DFT results

r²SCAN+rVV10 gives a freestanding anatase (I41/amd) TiO₂ (101) slab with 4 cation layers (2×1 cell, with 4 HF taken up on each face per 39 Å² cell) (remark: not checked against measurements; these methods wrongly put other TiO2 phases below rutile) an energy with respect to bulk rutile (P42/mnm) and gas-phase HF at 0 K of -317.0 meV per cation and an excess energy of the underlying bulk polymorph over bulk rutile (P42/mnm) of -4.3 meV per cation.